1. orthorhombic Ti₃W (Cmcm), (001) slab, t_film = 4.4 Å: HSE06 (remark: doubtful: it includes the strain energy of another functional's geometry) specific surface energy 2.05 J/m²
2. trigonal Au₂Ge₂ScY (P3m1), (112̄0) slab, t_film = 6.5 Å: r2SCAN+D3(BJ)+SOC (remark: doubtful: it includes the strain energy of another functional's geometry) specific surface energy 1.71 J/m²
3. orthorhombic Pb₂SeTe (Pmn2₁), (100) slab, t_film = 11.4 Å: PBEsol specific surface energy 0.39 J/m²
4. tetragonal Al₃Ni₂Ta (P4/mmm), (110) slab, t_film = 4.0 Å: HISS+SOC (remark: doubtful: it includes the strain energy of another functional's geometry) specific surface energy 2.04 J/m²